Calculated properties

formula, space group, system, theory, result
Hf4GaGeC2, P-6m2, "F substituting for C, 1 in 8", DFT-PBEsol, density of states within about 0.4 eV of the Fermi level 0.342 states/eV per atom
GaAl4P4As, #8, "(010)-oriented surface, 5.8 Å film", TASK, ionization potential 5.77 eV
Au2Sn, I4/mmm, "(101) surface, 13.6 Å film", DFT-r2SCAN, surface energy 0.57 J/m²
BaBi3, #221, "(111)-oriented surface, 11.7 Å film", DFT-HSE06, work function 3.17 eV
GdTlSe2, #166, -, DFT-r2SCAN, net magnetic moment 1.75 μB per atom
Pt4SSe5Te2, #1, "neutral Pt antisite on the Se site (Pt_Se) (site 3 of 5), 24-atom cell, from the pure elements", r2SCAN+rVV10, formation energy 1.08 eV
MgYAu4Zn2, #166, "Sc incorporated on the Y sublattice (Sc_Y), 1 in 4", DFT-PBEsol, substitution energy 0.28 eV
Ti4C3O, #221, -, DFT-PBEsol, transverse speed of sound in a polycrystal 6.196 km/s; elastic Debye temperature 953.2 K